1. orthorhombic SrCaCuGeSi2 (#69): DFT (r2SCAN) bulk elastic modulus 67 GPa
2. triclinic CsPbMnCl6 (#1): r2SCAN+U+rVV10 electron effective mass 2.70 m_0
3. MnGa2PuO8 (Cmmm): DFT (r2SCAN) manganese site moment 2.45 μB, plutonium site moment 2.18 μB
4. orthorhombic Sr2Au3Ga4Si2 (#65): DFT (r2SCAN) 3p-projected electron count per Si site in the occupied bands 3.3, mean energy of the filled silicon 3p states measured from the Fermi level -3.05 eV
5. Ca3Co4Ga4 (I-43m): DFT (r2SCAN) absolute value of eQV_zz/h at the cobalt nucleus 16.9 MHz, highest nuclear quadrupole resonance frequency of cobalt 3.57 MHz, electric field gradient V_zz at Ga -10.6 ×10²¹ V/m², asymmetry parameter η of the Ga EFG tensor 0.03, absolute value of eQV_zz/h at the gallium nucleus 43.7 MHz, highest nuclear quadrupole resonance frequency of gallium 21.8 MHz
6. AgSn2Bi (R-3m): r2SCAN+rVV10 electronic density of states N(E_F) with SO coupling 0.46 per eV per atom
7. tetragonal Ba2Mg4SnGe3 (#115): DFT (r2SCAN) mean ε2 over 800–2500 nm (interband only, no Drude term) 7.5
8. monoclinic Sr2Cu2Cl7 (#12): r2SCAN+rVV10 electron effective mass m_n* (density of states) 2.6 m_0, conduction-band effective DOS at room temperature 1e+20 cm⁻³, CB1–CB2 separation within the CBM spin channel 3.67 eV, energy distance to the bottom of the conduction band of opposite spin 3.43 eV, hole mass 3.1 m_0, density of states effective mass of holes 2.4 m_0
9. orthorhombic BaIn (#63): DFT (r2SCAN) volume-normalised absorption cross-section of a small spherical particle in water over 400–700 nm 16 μm²/μm³, volume-normalised absorption cross-section of a small spherical particle in water over 700–1350 nm 5.1 μm²/μm³
10. BaZn3V2O8(OH)2 (R-3m): DFT (r2SCAN) electron effective mass 3.60 m_0
11. monoclinic Ba3GeN (#12): r2SCAN+rVV10 C46 2.4 GPa
12. MnGe5Cl12 (C2/m): r2SCAN+U+rVV10 3d-projected electron count per Mn site in the occupied bands 5.2, normalized first moment of the occupied Mn 3d projected density of states about the VBM -3.02 eV, 4s-projected electron count per Ge site in the occupied bands 2.0, normalized first moment of the occupied Ge 4s projected density of states about the VBM -5.64 eV, 4p-projected electron count per Ge site in the occupied bands 1.5, 3p-projected electron count per Cl site in the occupied bands 5.4